CuTe8S7O32 [P1] by r2SCAN (remark: the magnetic order is undecided) → largest atomic magnetic moment 0.70 Bohr magnetons, saturation magnetisation μ_0M_s 0.02 T, ferromagnetic stabilization energy relative to the lowest competing magnetic order 0.0 meV per magnetic atom